Calculated properties

Q: What does HSE06 ΔSCF on r2SCAN+rVV10 geometries give for a C atom (bonded to 3 H and N; the higher in binding energy of 2 such) of intact adsorbed SiMe3(NMe2) on adsorbate-free 4H-SiC(112̄0) surface (surface coverage 0.93 nm⁻²) (remark: its lab check passed, but had no case like this; at best metastable, as a reacted form is lower)?
A: The C 1s core ionization energy (relative to the vacuum level of the surface with no adsorbate, calibrated using one experimental peak) is 291.33 eV and the carbon 1s core-electron binding energy shift (ΔCEBE) from the same level in the substrate is 3.44 eV.

Q: What does r2SCAN meta-GGA give for Y at the B position complexed with a B vacancy defect (Y_B–v_B) in zinc-blende boron nitride (in the lowest-energy configuration along its migration path) (remark: not checked against measurements)?
A: The lowest principal value of the elastic dipole tensor for q = -3, E_F = E_VBM (positive = expansive) is 24.7 eV, the intermediate principal component of the defect elastic dipole in charge state -3, Fermi energy at the valence-band maximum, positive for a defect that expands the host is 57.5 eV and the largest elastic dipole eigenvalue at charge -3, Fermi energy at the valence-band maximum (positive if the lattice expands) is 69.4 eV.

Q: What does LAK on r2SCAN geometries give for an O atom (bonded to 2 Ga and 2 Zn; to 1 Ga and 2 Zn without the defect; 2.95 Å from the defect) at interstitial H (charge -1; as H on metal; nearest metals Ga at 1.5 Å, Ga at 2.6 Å, Zn at 2.9 Å, Zn at 3.0 Å and Ga at 3.1 Å) in amorphous Ga-Zn mixed oxide with a molar Ga-to-Zn ratio of 1:2 (remark: such values missed their lab check; a learned potential made the glass; usually not the lowest form at this charge; includes a lasting rearrangement of the glass)?
A: The ¹⁷O C_Q is 2.96 MHz.

Q: What does HSE06 ΔSCF on r2SCAN+rVV10 geometries give for a C atom (in a molecule with no bond to the surface; bonded to H and 2 C; one of 2 alike) of intact adsorbed thiophene on amorphous HfO₂ surface with OH at an areal density of 6.7 nm⁻² (surface coverage 0.84 nm⁻²) (remark: its lab check passed, but had no case like this; one small patch, and a learned potential made the glass)?
A: The C 1s core ionization energy (relative to the vacuum level of the surface with no adsorbate, calibrated using one experimental peak) is 289.52 eV.